Q: What does HSE06 give for KLiMgAs$_2$ (potassium lithium magnesium arsenide) (I$\bar{4}$m2, no. 119)?
A: The calculated E$_{gap}$ is 0.40 eV.

Q: What does r²SCAN give for intermetallic LaTi$_2$Ga$_4$ (I4/mmm, no. 139)?
A: The formation enthalpy is -0.55 eV atom⁻¹.

Task: estimate the PBEsol result for Rb$_2$NaInH$_6$ (rubidium sodium indium hydride) (Fm$\bar{3}$m, no. 225).
Answer: theoretical density 3.40 g/cm^3

Task: estimate the r²SCAN result for intermetallic CrFeNi$_2$ (P4$_2$/mmc, no. 131).
Answer: volume 11.4 Å3/atom